First-principles data

- amorphous SiO2 with 4.1 OH/nm², band of the rock of CH2 bonded to C and N (the lower in wavenumber of 2 such; 2 modes per cell) at the reacting site after the step O-H* + SiMe3(NC4H8) → O-SiMe2(NC4H8)* + CH4, 1.5 nm² surface cell: rev-vdW-DF2 (remark: such values missed their lab check in r2SCAN+rVV10; one small patch, and a learned potential made the glass; the product may have lower forms) harmonic band position averaged over modes with intensities as weights 939 cm⁻¹